Calculated properties

At the HSE06 hybrid DFT level, In2AlGa2As4Sb (Cm) shows an excess enthalpy over a mechanical mixture of Imm2 In2Ga3As4Sb and Imm2 In2Al3As4Sb of -1.965 meV/atom.